First-principles data

crystal, space group, method, result
BaBi, C2/m, r2SCAN+rVV10, average volume per atom 41.6 Å³ per atom
K₂AgInF₆, R3̄, r2SCAN, shortest In–F bond length 2.08 Å; shortest Ag–F bond length 2.42 Å; shortest K–F bond length 2.64 Å
NaLi₂PS₄, I4̄2m, r2SCAN, S quadrupolar coupling magnitude 32.9 MHz; position of the highest-frequency peak in the sulfur NQR spectrum 16.4 MHz
TiMn4Al3, P4/mmm, r2SCAN, B0 91 GPa
ScTaRu, I4/mmm, r2SCAN, electric field gradient Vzz at Sc 0.44 ×10²¹ V/m²; EFG asymmetry parameter η at the Sc site 0.00; Sc quadrupolar coupling magnitude 2.36 MHz; position of the highest-frequency peak in the scandium NQR spectrum 0.506 MHz; electric field gradient Vzz at Ta 4.61 ×10²¹ V/m²; EFG asymmetry parameter η at the Ta site 0.00
CaPd4ZnSn2, R-3m, r2SCAN, mean Bader basin volume V_Bader of Ca 13.4 Å^3; mean Bader basin volume V_Bader of Pd 20.3 Å^3; mean Bader basin volume V_Bader of Zn 11.6 Å^3; mean Bader basin volume V_Bader of Sn 20.2 Å^3
ZnMn₂(PO₄)₂·H₂O, P2₁/c, HSE06, magnitude of the largest Mn magnetic moment within atomic spheres 4.28 μB
Cs2Mo3O9(SeO3), P63, r2SCAN, Cs 5p electron count per atom (filled states) 6.0; VBM-referenced center of mass of the occupied Cs 5p partial DOS -5.99 eV; Mo 4d electron count per atom (filled states) 3.4; VBM-referenced center of mass of the occupied Mo 4d partial DOS -4.06 eV; Se 4p electron count per atom (filled states) 2.1; VBM-referenced center of mass of the occupied Se 4p partial DOS -4.16 eV